Ti3PtC2 [P63/mmc], Si substituting for C, 1 in 16
functional: HISS
near-Fermi-level density of states (DOS, window half-width ≈ 0.4 eV): 0.347 states/eV per atom

monoclinic Ca3Ni2Ga3 [P21/m, monoclinic], point defect Sc_Ca (9-fold site), substitution level 1/12
functional: BEEF-vdW
near-Fermi-level density of states (DOS, window half-width ≈ 0.4 eV): 0.665 states/eV per atom

zirconium sulfocarbide MAX phase [P63/mmc, hexagonal], neutral point defect V_S, simulation box of 32 atoms
functional: DFT-PBEsol
remark: doubtful: the average over energy may be far from the value at the Fermi level itself, and can even change the other way
near-Fermi-level density of states (DOS, window half-width ≈ 0.4 eV): 0.271 states/eV per atom

cubic Li3Tl [Fm-3m, cubic], neutral point defect V_Li (next to 8 Li), simulation box of 32 atoms
functional: DFT-r2SCAN
near-Fermi-level density of states (DOS, window half-width ≈ 0.4 eV): 0.369 states/eV per atom

CuSn4 [Ccce]
functional: DFT-r2SCAN
near-Fermi-level density of states (DOS, window half-width ≈ 0.4 eV): 0.408 states/eV per atom

L12 Pt3In [Pm-3m, cubic], point defect Sb_In, substitution level 1/8
functional: DFT-HSE06
near-Fermi-level density of states (DOS, window half-width ≈ 0.4 eV): 0.518 states/eV per atom

rhombohedral Hf2GaAl3 [R-3m, rhombohedral], neutral point defect Hf_Ga, simulation box of 24 atoms
functional: DFT-HSE06
near-Fermi-level density of states (DOS, window half-width ≈ 0.4 eV): 0.337 states/eV per atom

CrB-type manganese monoboride, point defect Zr_Mn, substitution level 1/12
functional: DFT-HSE06
near-Fermi-level density of states (DOS, window half-width ≈ 0.4 eV): 0.316 states/eV per atom
spin polarization near EF: -17.95 %
total spin magnetic moment of the cell: 35.24 μB
maximum site-projected spin moment: 3.517 μB

monoclinic Zr2WTiTe8 [C2/m, monoclinic]
functional: optB86b-vdW
near-Fermi-level density of states (DOS, window half-width ≈ 0.4 eV): 0.596 states/eV per atom

rhombohedral Ca3La2 [R-3m, rhombohedral], neutral point defect V_La, simulation box of 35 atoms
functional: r²SCAN+SOC
near-Fermi-level density of states (DOS, window half-width ≈ 0.4 eV): 1.300 states/eV per atom

rhombohedral Li2OsCl6 [R-3, rhombohedral], point defect Al_Os, substitution level 1/4
functional: HSE06+D3(BJ)
near-Fermi-level density of states (DOS, window half-width ≈ 0.4 eV): 0.102 states/eV per atom
spin polarization near EF: -99.98 %
total spin magnetic moment of the cell: 7 μB
maximum site-projected spin moment: 1.581 μB

monoclinic MgRuGa2 [P21/c, monoclinic]
functional: BEEF-vdW
near-Fermi-level density of states (DOS, window half-width ≈ 0.4 eV): 0.417 states/eV per atom

monoclinic LaHfNbN3 [P21/m, monoclinic]
functional: DFT-PBEsol
near-Fermi-level density of states (DOS, window half-width ≈ 0.4 eV): 0.334 states/eV per atom
VRH shear modulus G: 124.2 GPa
E_VRH: 315.2 GPa
Poisson's ratio νH in the Hill approximation: 0.269
isotropic aggregate VP: 6.373 km/s
transverse sound velocity vt of the polycrystalline aggregate: 3.585 km/s

trigonal Hf3TaAl2C2 [P3m1, trigonal], neutral point defect V_Hf (site 1 of 3), simulation box of 32 atoms
functional: DFT-r2SCAN
near-Fermi-level density of states (DOS, window half-width ≈ 0.4 eV): 0.332 states/eV per atom

Pt5Zn [P4/mmm], Pd substituting for Pt (site 2 of 3), 1 in 20
functional: HISS
near-Fermi-level density of states (DOS, window half-width ≈ 0.4 eV): 0.694 states/eV per atom

trigonal HfPtGe [P31m, trigonal], neutral point defect V_Ge (next to 3 Hf and 6 Pt), simulation box of 27 atoms
functional: DFT-r2SCAN
near-Fermi-level density of states (DOS, window half-width ≈ 0.4 eV): 0.397 states/eV per atom